Computed values

Crystal, Case, Theory, Remark, Molecular adsorption energy (negative if bound) [eV]
amorphous SiO2 with 4.1 OH/nm², "H2O adsorbed on a full inhibitor layer of 1,2,4-triazole (bound by triazole + OH* → C2H2N3* + H2O; 3.4 per nm²), A = 1.45 nm² per cell", r2SCAN+rVV10, this method missed its lab check on layers' densities and losses; one patch of a glass that a learned potential made; the slab has a lower form, -0.69
a-Si3N4 surface bearing 4.3 NH2 groups and 4.3 NH groups per nm², "MoCl5 adsorbed on a full inhibitor layer of trichloro(propyl)silane (bound by Si(nPr)Cl3 + H* → SiC3H7Cl2* + HCl; 2.6 per nm²), A = 1.16 nm² per cell", rev-vdW-DF2//r2SCAN+rVV10, not checked against measurements; one patch of a glass that a learned potential made; the slab has a lower form, -0.67
Ru(0001) (clean surface), "tetrakis(ethylmethylamido)hafnium adsorbed on a full inhibitor layer of butylphosphonic acid (bound by BuPO3H2 → PC4H10O3* + ½ H2; 5.7 per nm²), less one molecule per cell,, A = 1.57 nm² per cell", r2SCAN+rVV10, not checked against measurements; the reference layer relaxed to a lower form, -0.69
amorphous Al2O3 with 7.2 OH/nm², "trimethylgallium adsorbed on a full inhibitor layer of (dimethylamino)trimethylsilane (bound by SiMe3(NMe2) + H* → SiC3H9* + C2H7N; 2.7 per nm²), A = 1.11 nm² per cell", optB88-vdW//r2SCAN+rVV10, not checked against measurements; one patch of a glass that a learned potential made; the slab has a lower form, -0.76
W(110) (clean surface), "MoOF4 adsorbed on a full inhibitor layer of (dimethylamino)trimethylsilane (bound by SiMe3(NMe2) → SiC5H14N* + ½ H2; 2.0 per nm²), less one molecule per cell,, A = 1.48 nm² per cell", r2SCAN+rVV10, not checked against measurements, -4.70
Mo(110) (clean surface), "MoO2Cl2 adsorbed on a full inhibitor layer of chlorotrimethylsilane (bound by SiMe3Cl → SiC3H9* + Cl*; 2.0 per nm²), less one molecule per cell,, A = 1.54 nm² per cell", optB88-vdW//r2SCAN+rVV10, not checked against measurements, -4.89
GaN(0001) slab in which three of every four top gallium atoms carry OH and the fourth carries H2O, "butanethiol adsorbed, A = 1.05 nm² per cell", rev-vdW-DF2//r2SCAN+rVV10, not checked against measurements; the polar slab has an unscreened field; the slab has a lower form, -0.58
amorphous Ta2O5 at 4.7 OH per nm² with surface O-MoO2Cl* formed via O-H* + MoO2Cl2 → O-MoO2Cl* + HCl, "H2 adsorbed, A = 1.27 nm² per cell", ωB97M-V//r2SCAN+rVV10, not checked against measurements; one patch of a glass that a learned potential made; the precursor's own reaction is doubtful; the reference surface relaxed to a lower form; the slab has a lower form, -0.09
"hydroxylated (-111) surface of monoclinic ZrO2, with 4.5 bridging OH groups per nm²", "(cyclopentadienyl)trimethoxohafnium adsorbed, A = 1.33 nm² per cell", r2SCAN+rVV10, not checked against measurements; includes a rearrangement of the surface, -3.55
bare TiN(100), "MoCl5 adsorbed on a full inhibitor layer of butylphosphonic acid (bound by BuPO3H2 → PC4H10O3* + ½ H2; 5.6 per nm²), less one molecule per cell,, 1.78 nm² cell", optB88-vdW//r2SCAN+rVV10, "not checked against measurements; the adsorbed precursor is ionized, so this holds only at about one per cell", -1.60
"HfO2(-111) (monoclinic, chlorinated, terminal Cl 2.3/nm², bridging Cl 6.9/nm²)", "MoOCl4 adsorbed, A = 1.31 nm² per cell", rev-vdW-DF2//r2SCAN+rVV10, not checked against measurements; includes the strain of a crowded layer, -0.52
amorphous MoO3 with 4.1 OH per nm² (a model of molybdenum's native oxide), "(benzene)(1,3-cyclohexadiene)ruthenium adsorbed, 1.46 nm² cell", HSE06-D3(BJ)//r2SCAN+rVV10, not checked against measurements; one patch of a glass that a learned potential made, -1.64
Cu(111) (clean surface), "bis(cyclopentadienyl)ruthenium adsorbed on a full inhibitor layer of butylphosphonic acid (bound by BuPO3H2 → PC4H10O3* + ½ H2; 5.4 per nm²), less one molecule per cell,, A = 1.48 nm² per cell", rev-vdW-DF2//r2SCAN+rVV10, not checked against measurements; the reference layer relaxed to a lower form, -0.42